Simulation summary

PBEsol predicts that neutral Va(In) (site 1 of 3) in trigonal YSc₂In₃N₆ (P3m1, #156) (36-atom cell) has an avg. 1NN radial relaxation around the defect (+ outward, − inward) of 0.158 Å and a greatest distance moved by any host atom of 0.188 Å.